Calculated properties

compound, space group, system, theory, result
ordered W0.5Mo0.5SSe, "P3m1, no. 156", -, PBE+D3(BJ), average volume per atom 18 A^3/atom
HgIn, "R-3m, no. 166", "biaxial ε∥ = -1.2%, (0001) plane", LDA (VWN), density of states within about 0.2 eV of the Fermi energy 0.409 states/eV per atom; mean Fermi speed 12.54 10⁵ m/s